Simulation summary

| Formula | Theory | Remark | Reaction energy (each species adsorbed separately) [eV] |
|---|---|---|---|
| the reaction MoO2Cl2* + SiI3* → MoO2Cl* + SiClI3* on Si-terminated Mo3Si(110) | r²SCAN+rVV10//rev-vdW-DF2 | this method puts whole depositions too far uphill | 0.05 |